Computed values

r2SCAN with semicore states run on a-InGaZnO4 cooled at a rate of 3 × 10¹² K/s, In atom (bonded to 4 O at 2.04 to 2.19 Å), quenched structure 7, no defects (remark: such values missed their lab check, which had only other elements; a learned potential made the glass) finished: C_Q (e²qQ/h) of ¹¹⁵In = -334 MHz